Simulation summary

1. InGaZnO4 (R3m) with Ge on 6.25% of the In sites (7.7×10²⁰ cm⁻³), crystal with Ga and Zn in separate layers, periodic array of neutral dopants, at the undoped r2SCAN lattice, no spin-orbit coupling: LAK on r2SCAN geometries (remark: not checked against measurements) shift of the valence band edge on doping (aligned at the host's cores) 0.005 eV, spectral weight kept by the valence band edge 99 %, share of the valence band edge on Ge 0.0 %, shift of the conduction band edge on doping (aligned at the host's cores) -0.096 eV, spectral weight kept by the conduction band edge 98 %, share of the conduction band edge on Ge 2.3 %
2. heavily doped Ge (Fd-3m) with Sb substituting for 0.781% of the host atoms (3.4×10²⁰ cm⁻³), periodic charge-neutral doping, pristine r2SCAN lattice constants, SOC not included, using the L-valley conduction band edge: HSE06 on r2SCAN geometries (remark: not checked against measurements) shift of the valence band edge on doping (aligned at the host's cores) -0.030 eV, spectral weight kept by the valence band edge 100 %, share of the valence band edge on Sb 1.0 %, shift of the conduction band edge on doping (aligned at the host's cores) -0.045 eV, spectral weight kept by the conduction band edge 99 %, share of the conduction band edge on Sb 1.6 %
3. ZnO:F (P63mc, [F] = 2.6×10²¹ cm⁻³, 6.25% of O sites), periodic neutral impurities, r2SCAN lattice of the undoped host, spin-orbit coupling neglected: LAK on r2SCAN geometries (remark: not checked against measurements) shift of the valence band edge on doping (aligned at the host's cores) -0.023 eV, spectral weight kept by the valence band edge 83 %, share of the valence band edge on F 0.1 %, shift of the conduction band edge on doping (aligned at the host's cores) -0.201 eV, spectral weight kept by the conduction band edge 97 %, share of the conduction band edge on F 1.6 %
4. 2H-MoS₂ (space group P63/mmc) with Nb replacing 4.17% of the Mo atoms (7.7×10²⁰ cm⁻³), periodically doped bulk layered solid, neutral dopants, cell held at the pristine r2SCAN+rVV10 size and shape, no spin-orbit interaction: HSE06 on r2SCAN+rVV10 geometries (remark: not checked against measurements) shift of the valence band edge on doping (aligned at the host's cores) 0.143 eV, spectral weight kept by the valence band edge 96 %, share of the valence band edge on Nb 3.0 %, shift of the conduction band edge on doping (aligned at the host's cores) 0.036 eV, spectral weight kept by the conduction band edge 97 %, share of the conduction band edge on Nb 0.4 %
5. SnO2 (P42/mnm) with W on 2.08% of the Sn sites (5.7×10²⁰ cm⁻³), periodic array of neutral dopants, at the undoped r2SCAN lattice, no spin-orbit coupling: r2SCAN (remark: not checked against measurements) shift of the valence band edge on doping (aligned at the host's cores) -0.023 eV, spectral weight kept by the valence band edge 98 %, share of the valence band edge on W 0.0 %, spin splitting of the valence band edge (minority minus majority) 0.000 eV, shift of the conduction band edge on doping (aligned at the host's cores) 0.037 eV, spectral weight kept by the conduction band edge 93 %
6. fluorine-doped P6₃mc ZnO with 2.08% substitution on the oxygen sublattice (8.8×10²⁰ dopant atoms/cm³), periodic neutral impurities, r2SCAN lattice of the undoped host, spin-orbit coupling neglected: HSE06 on r2SCAN geometries (remark: not checked against measurements) shift of the valence band edge on doping (aligned at the host's cores) -0.024 eV, spectral weight kept by the valence band edge 95 %, share of the valence band edge on F 0.1 %, shift of the conduction band edge on doping (aligned at the host's cores) -0.148 eV, spectral weight kept by the conduction band edge 99 %, share of the conduction band edge on F 0.5 %
7. SnO₂:F (P42/mnm, 1.56% of O sites, [F] = 8.6×10²⁰ cm⁻³), periodic neutral impurities, r2SCAN lattice of the undoped host, spin-orbit coupling neglected: LAK on r2SCAN geometries (remark: not checked against measurements) shift of the valence band edge on doping (aligned at the host's cores) -0.030 eV, spectral weight kept by the valence band edge 97 %, share of the valence band edge on F 0.1 %, shift of the conduction band edge on doping (aligned at the host's cores) -0.086 eV, spectral weight kept by the conduction band edge 99 %, share of the conduction band edge on F 0.4 %
8. heavily doped Si (Fd-3m) with Te substituting for 1.56% of the host atoms (7.7×10²⁰ cm⁻³), periodic neutral impurities, r2SCAN lattice of the undoped host, spin-orbit coupling neglected: TASK on r2SCAN geometries (remark: not checked against measurements) shift of the valence band edge on doping (aligned at the host's cores) -0.094 eV, spectral weight kept by the valence band edge 98 %, share of the valence band edge on Te 2.8 %, shift of the conduction band edge on doping (aligned at the host's cores) -0.221 eV, spectral weight kept by the conduction band edge 74 %, share of the conduction band edge on Te 9.7 %
9. ZnO (P63mc) with I on 2.78% of the O sites (1.2×10²¹ cm⁻³), periodic array of neutral dopants, at the undoped r2SCAN lattice, no spin-orbit coupling: r2SCAN (remark: not checked against measurements) shift of the valence band edge on doping (aligned at the host's cores) 0.024 eV, spectral weight kept by the valence band edge 89 %, share of the valence band edge on I 2.4 %, shift of the conduction band edge on doping (aligned at the host's cores) 0.031 eV, spectral weight kept by the conduction band edge 95 %, share of the conduction band edge on I 1.2 %
10. 4H-SiC (P63mc) with Al on 6.25% of the Si sites (3.0×10²¹ cm⁻³), periodic array of neutral dopants, site beside 4 C (hexagonal), at the undoped r2SCAN lattice, site symmetry 3m, no spin-orbit coupling: HSE06 on r2SCAN geometries (remark: not checked against measurements; another form is close in energy, and other methods may prefer it) shift of the valence band edge on doping (aligned at the host's cores) 0.346 eV, spectral weight kept by the valence band edge 76 %, share of the valence band edge on Al 6.0 %, shift of the conduction band edge on doping (aligned at the host's cores) 0.126 eV, spectral weight kept by the conduction band edge 99 %, share of the conduction band edge on Al 1.7 %
11. 4H-SiC (P63mc) doped with 3.8×10²⁰ cm⁻³ P (0.781% of the C sublattice), neutral dopants periodically arranged on quasi-cubic sites (4 Si neighbors, symmetry 3m), undoped lattice constants from r2SCAN, SOC omitted: r2SCAN (remark: not checked against measurements; another form is close in energy, and other methods may prefer it) shift of the valence band edge on doping (aligned at the host's cores) -0.004 eV, spectral weight kept by the valence band edge 99 %, share of the valence band edge on P 0.6 %, shift of the conduction band edge on doping (aligned at the host's cores) -0.043 eV, spectral weight kept by the conduction band edge 90 %, share of the conduction band edge on P 1.4 %
12. SnO2 (P42/mnm) with Ta on 4.17% of the Sn sites (1.1×10²¹ cm⁻³), periodic array of neutral dopants, at the undoped r2SCAN lattice, no spin-orbit coupling: LAK on r2SCAN geometries (remark: not checked against measurements) shift of the valence band edge on doping (aligned at the host's cores) -0.042 eV, spectral weight kept by the valence band edge 99 %, share of the valence band edge on Ta 0.0 %, shift of the conduction band edge on doping (aligned at the host's cores) 0.070 eV, spectral weight kept by the conduction band edge 97 %, share of the conduction band edge on Ta 1.2 %
13. 2H-WS₂ (space group P63/mmc) with P replacing 1.56% of the S atoms (5.7×10²⁰ cm⁻³), periodically doped bulk layered solid, neutral dopants, cell held at the pristine r2SCAN+rVV10 size and shape, no spin-orbit interaction: HSE06 on r2SCAN+rVV10 geometries (remark: not checked against measurements) shift of the valence band edge on doping (aligned at the host's cores) 0.129 eV, spectral weight kept by the valence band edge 96 %, share of the valence band edge on P 2.5 %, shift of the conduction band edge on doping (aligned at the host's cores) 0.023 eV, spectral weight kept by the conduction band edge 99 %, share of the conduction band edge on P 0.2 %
14. 2H-WS₂ (space group P63/mmc) with As replacing 2.08% of the S atoms (7.7×10²⁰ cm⁻³), periodically doped bulk layered solid, neutral dopants, cell held at the pristine r2SCAN+rVV10 size and shape, no spin-orbit interaction: r2SCAN on r2SCAN+rVV10 geometries (remark: not checked against measurements) shift of the valence band edge on doping (aligned at the host's cores) 0.078 eV, spectral weight kept by the valence band edge 97 %, share of the valence band edge on As 2.1 %, shift of the conduction band edge on doping (aligned at the host's cores) 0.021 eV, spectral weight kept by the conduction band edge 97 %, share of the conduction band edge on As 0.2 %
15. Si3Ge (P-4m2) with C on 12.5% of the Ge sites (1.5×10²¹ cm⁻³), ordered alloy, periodic array of neutral dopants, at the undoped r2SCAN lattice, no spin-orbit coupling: LAK on r2SCAN geometries (remark: not checked against measurements) shift of the valence band edge on doping (aligned at the host's cores) -0.022 eV, spectral weight kept by the valence band edge 91 %, share of the valence band edge on C 2.3 %, shift of the conduction band edge on doping (aligned at the host's cores) -0.028 eV, spectral weight kept by the conduction band edge 90 %, share of the conduction band edge on C 5.5 %
16. 4H-SiC (P63mc) with P on 2.78% of the C sites (1.3×10²¹ cm⁻³), periodic array of neutral dopants, site beside 4 Si (hexagonal), at the undoped r2SCAN lattice, site symmetry 3m, no spin-orbit coupling: r2SCAN (remark: not checked against measurements; another form is close in energy, and other methods may prefer it) shift of the valence band edge on doping (aligned at the host's cores) 0.004 eV, spectral weight kept by the valence band edge 97 %, share of the valence band edge on P 5.0 %, shift of the conduction band edge on doping (aligned at the host's cores) -0.132 eV, spectral weight kept by the conduction band edge 98 %, share of the conduction band edge on P 2.9 %
17. In₂O₃ (Ia-3) doped on In sites at an atomic ratio Ge/(Ge + In) = 6.25% (1.9×10²¹ cm⁻³), periodically repeated neutral dopants, site with 6 O neighbors and point symmetry -3, r2SCAN lattice constants of the pristine host, no SOC: r2SCAN (remark: not checked against measurements; another form is close in energy, and other methods may prefer it) shift of the valence band edge on doping (aligned at the host's cores) -0.041 eV, spectral weight kept by the valence band edge 89 %, share of the valence band edge on Ge 0.2 %, shift of the conduction band edge on doping (aligned at the host's cores) -0.197 eV, spectral weight kept by the conduction band edge 96 %, share of the conduction band edge on Ge 3.9 %
18. SnO₂ (P42/mnm) heavily doped with F to 1.7×10²¹ cm⁻³ (3.12% substitution of O), periodic neutral impurities, r2SCAN lattice of the undoped host, spin-orbit coupling neglected: TASK on r2SCAN geometries (remark: not checked against measurements) shift of the valence band edge on doping (aligned at the host's cores) -0.076 eV, spectral weight kept by the valence band edge 95 %, share of the valence band edge on F 0.2 %, shift of the conduction band edge on doping (aligned at the host's cores) -0.168 eV, spectral weight kept by the conduction band edge 99 %, share of the conduction band edge on F 0.7 %
19. Si3Ge (P-4m2) with C on 2.08% of the Si sites (7.5×10²⁰ cm⁻³), ordered alloy, periodic array of neutral dopants, site beside 4 Si, at the undoped r2SCAN lattice, site symmetry -42m, no spin-orbit coupling: LAK on r2SCAN geometries (remark: not checked against measurements; another form is close in energy, and other methods may prefer it) shift of the valence band edge on doping (aligned at the host's cores) -0.002 eV, spectral weight kept by the valence band edge 96 %, share of the valence band edge on C 1.5 %, shift of the conduction band edge on doping (aligned at the host's cores) -0.016 eV, spectral weight kept by the conduction band edge 97 %, share of the conduction band edge on C 0.0 %
20. Si₃Ge:Bi (P-4m2, [Bi] = 2.5×10²⁰ cm⁻³, 0.694% of Si sites), ordered alloy, periodic array of neutral dopants, site beside 2 Si and 2 Ge, at the undoped r2SCAN lattice, site symmetry mm2, no spin-orbit coupling: TASK on r2SCAN geometries (remark: not checked against measurements; another form is close in energy, and other methods may prefer it) shift of the valence band edge on doping (aligned at the host's cores) -0.011 eV, spectral weight kept by the valence band edge 99 %, share of the valence band edge on Bi 0.8 %, shift of the conduction band edge on doping (aligned at the host's cores) -0.028 eV, spectral weight kept by the conduction band edge 99 %, share of the conduction band edge on Bi 0.7 %
21. Si₃Ge:In (P-4m2, [In] = 7.5×10²⁰ cm⁻³, 2.08% of Si sites), ordered alloy, periodic array of neutral dopants, site beside 2 Si and 2 Ge, at the undoped r2SCAN lattice, site symmetry mm2, no spin-orbit coupling: r2SCAN (remark: not checked against measurements; another form is close in energy, and other methods may prefer it) shift of the valence band edge on doping (aligned at the host's cores) 0.151 eV, spectral weight kept by the valence band edge 90 %, share of the valence band edge on In 5.3 %, shift of the conduction band edge on doping (aligned at the host's cores) 0.044 eV, spectral weight kept by the conduction band edge 97 %, share of the conduction band edge on In 1.2 %
22. heavily doped Si (Fd-3m) with Sn substituting for 1.85% of the host atoms (9.2×10²⁰ cm⁻³), periodic neutral impurities, r2SCAN lattice of the undoped host, spin-orbit coupling neglected: TASK on r2SCAN geometries (remark: not checked against measurements) shift of the valence band edge on doping (aligned at the host's cores) 0.065 eV, spectral weight kept by the valence band edge 96 %, share of the valence band edge on Sn 6.6 %, shift of the conduction band edge on doping (aligned at the host's cores) 0.001 eV, spectral weight kept by the conduction band edge 99 %, share of the conduction band edge on Sn 2.4 %
23. monoclinic β polymorph of Ga₂O₃ (C2/m) with Ga-site Hf doping (site fraction 4.17%, dopant density 1.6×10²¹/cm³), neutral impurity under periodic boundary conditions, site surrounded by 6 O, site-symmetry group m (Cs), cell held at the undoped r2SCAN lattice, without spin-orbit coupling: HSE06 on r2SCAN geometries (remark: not checked against measurements) shift of the valence band edge on doping (aligned at the host's cores) -0.065 eV, spectral weight kept by the valence band edge 94 %, share of the valence band edge on Hf 0.0 %, shift of the conduction band edge on doping (aligned at the host's cores) -0.108 eV, spectral weight kept by the conduction band edge 98 %, share of the conduction band edge on Hf 1.0 %
24. 2H-WS2 (P63/mmc) with Cl on 1% of the S sites (3.7×10²⁰ cm⁻³), bulk layered crystal, periodic array of neutral dopants, at the undoped r2SCAN+rVV10 lattice, no spin-orbit coupling: r2SCAN on r2SCAN+rVV10 geometries (remark: not checked against measurements; its carriers are neither clearly free nor bound) shift of the valence band edge on doping (aligned at the host's cores) -0.016 eV, spectral weight kept by the valence band edge 99 %, share of the valence band edge on Cl 0.1 %
25. Si (Fd-3m) with Al on 0.781% of the Si sites (3.9×10²⁰ cm⁻³), periodic array of neutral dopants, at the undoped r2SCAN lattice, no spin-orbit coupling: r2SCAN (remark: not checked against measurements) shift of the valence band edge on doping (aligned at the host's cores) 0.081 eV, spectral weight kept by the valence band edge 92 %, share of the valence band edge on Al 2.5 %, shift of the conduction band edge on doping (aligned at the host's cores) 0.027 eV, spectral weight kept by the conduction band edge 99 %, share of the conduction band edge on Al 0.4 %
26. GaN:Mg (P63mc, [Mg] = 1.2×10²¹ cm⁻³, 2.78% of Ga sites), periodic neutral impurities, r2SCAN lattice of the undoped host, spin-orbit coupling neglected: HSE06 on r2SCAN geometries (remark: not checked against measurements) shift of the valence band edge on doping (aligned at the host's cores) 0.132 eV, spectral weight kept by the valence band edge 94 %, share of the valence band edge on Mg 0.5 %, shift of the conduction band edge on doping (aligned at the host's cores) 0.095 eV, spectral weight kept by the conduction band edge 99 %, share of the conduction band edge on Mg 0.2 %
27. 4H polytype of SiC (P6₃mc) with indium substituted for 2.08% of its carbon atoms (1.0×10²¹ dopants per cm³), periodic neutral impurity centers of 3m symmetry, hexagonal site with a first shell of 4 Si, pristine r2SCAN lattice vectors, non-SOC calculation: TASK on r2SCAN geometries (remark: not checked against measurements; another form is close in energy, and other methods may prefer it) shift of the valence band edge on doping (aligned at the host's cores) -0.180 eV, spectral weight kept by the valence band edge 78 %, share of the valence band edge on In 1.4 %, spin splitting of the valence band edge (minority minus majority) 0.021 eV, shift of the conduction band edge on doping (aligned at the host's cores) 0.009 eV, spectral weight kept by the conduction band edge 92 %
28. heavily doped Ge (Fd-3m) with P substituting for 1.85% of the host atoms (8.1×10²⁰ cm⁻³), periodic charge-neutral doping, pristine r2SCAN lattice constants, SOC not included, using the L-valley conduction band edge: TASK on r2SCAN geometries (remark: not checked against measurements) shift of the valence band edge on doping (aligned at the host's cores) -0.076 eV, spectral weight kept by the valence band edge 98 %, share of the valence band edge on P 1.3 %, shift of the conduction band edge on doping (aligned at the host's cores) -0.157 eV, spectral weight kept by the conduction band edge 88 %, share of the conduction band edge on P 6.5 %
29. SnO₂ (P42/mnm) heavily doped with Bi to 1.1×10²¹ cm⁻³ (4.17% substitution of Sn), periodic neutral impurities, r2SCAN lattice of the undoped host, spin-orbit coupling neglected: HSE06 on r2SCAN geometries (remark: not checked against measurements) shift of the valence band edge on doping (aligned at the host's cores) -0.018 eV, spectral weight kept by the valence band edge 99 %, share of the valence band edge on Bi 0.0 %, spin splitting of the valence band edge (minority minus majority) 0.018 eV
30. O-substituted InAs (F-43m, 3.12% O occupancy on the As site, 5.6×10²⁰ cm⁻³), non-SOC calculation, ordered array of charge-neutral dopants, undoped r2SCAN+rVV10 cell parameters: TASK on r2SCAN geometries (remark: not checked against measurements; its carriers are neither clearly free nor bound) shift of the valence band edge on doping (aligned at the host's cores) -0.067 eV, spectral weight kept by the valence band edge 92 %, share of the valence band edge on O 0.9 %
31. Si (Fd-3m) with As on 0.463% of the Si sites (2.3×10²⁰ cm⁻³), periodic array of neutral dopants, at the undoped r2SCAN lattice, no spin-orbit coupling: TASK on r2SCAN geometries (remark: not checked against measurements) shift of the valence band edge on doping (aligned at the host's cores) -0.016 eV, spectral weight kept by the valence band edge 99 %, share of the valence band edge on As 0.4 %, shift of the conduction band edge on doping (aligned at the host's cores) -0.030 eV, spectral weight kept by the conduction band edge 97 %, share of the conduction band edge on As 1.6 %
32. 2H-MoS2 (P63/mmc) with P on 6.25% of the S sites (2.3×10²¹ cm⁻³), bulk layered crystal, periodic array of neutral dopants, at the undoped r2SCAN+rVV10 lattice, no spin-orbit coupling: TASK on r2SCAN+rVV10 geometries (remark: not checked against measurements) shift of the valence band edge on doping (aligned at the host's cores) 0.333 eV, spectral weight kept by the valence band edge 81 %, share of the valence band edge on P 12 %, shift of the conduction band edge on doping (aligned at the host's cores) 0.039 eV, spectral weight kept by the conduction band edge 90 %, share of the conduction band edge on P 0.5 %